Computed values

Ti₄Ca₄O₁₁ (P1), (100) facet by r2SCAN meta-GGA → surface energy per unit area 1.13 J/m2
W₃V₃B₈ (Pmm2), (111) facet by r2SCAN meta-GGA → surface energy per unit area 2.61 J/m2
GaZr₃N (Cmcm), (130) facet by r2SCAN meta-GGA → surface energy per unit area 1.77 J/m2
Bi₂SnZn (I-42d), (101) facet by r2SCAN meta-GGA → surface energy per unit area 0.44 J/m2